Calculated properties

At the r2SCAN meta-GGA level, MnPd<sub>4</sub>Au<sub>2</sub> (P1, triclinic) shows a formation energy of -0.25 eV per atom.
At the r²SCAN+rVV10 level, C<sub>7</sub>H<sub>12</sub>N<sub>4</sub>O<sub>3</sub>S (P2<sub>1</sub>, monoclinic) shows a mean Bader charge (C) of 0.28 e, a mean Bader charge (H) of 0.37 e, a mean Bader charge (O) of -1.35 e, a mean Bader charge (N) of -1.36 e and a mean Bader charge (S) of 3.16 e.
According to r2SCAN meta-GGA, HP-clinoenstatite MgSiO<sub>3</sub> has a distance to the next valence band of 0.22 eV.
According to r2SCAN meta-GGA, CaAu<sub>2</sub>In (Fm-3m, cubic) has an absorption of a small sphere in water (400 to 700 nm) of 26 μm²/μm³ and an absorption of a small sphere in water (700 to 1350 nm) of 1.5 μm²/μm³.